With DFT-r2SCAN, we obtain for NaH [Fm3̄m, cubic] (+2% biaxial strain in the (001) plane) a ΔE vs. the undeformed cell of 1.111 meV per atom and a direction-averaged in-plane stress σip (positive for tension) of 1.021 GPa.